Calculated properties

HSE06 + SOC predicts that electrons in BaSiTe3 [P-1] has a thermopower at 900 K for a doping level of 1e+18 cm⁻³ of -708 μV/K, a thermopower at 900 K for a doping level of 1e+19 cm⁻³ of -511 μV/K, a thermopower at 900 K for a doping level of 1e+20 cm⁻³ of -313 μV/K and a thermopower at 900 K for a doping level of 1e+21 cm⁻³ of -118 μV/K.